DFT results

monoclinic ZrO2 (space group P21/c), F on O's site next to interstitial H, charge +1, spin 1/2, on the O site with 3 Zr at a mean 2.09 Å, about C1 symmetry, nucleus: Zr with 7 O at 2.08 to 2.25 Å, 3.25 Å from the atom with the most spin by PBEsol on HSE06 geometries (remark: hardly checked against measurements for such a metal; this charge is never the stable one; much of the isotropic part may be the PAW potential's error; the isotropic part is numerically unsure by about 3 MHz; the orbital term is left out, and may be large; the isotropic part lacks core polarization) -> isotropic ⁹¹Zr hyperfine coupling a 18.5 MHz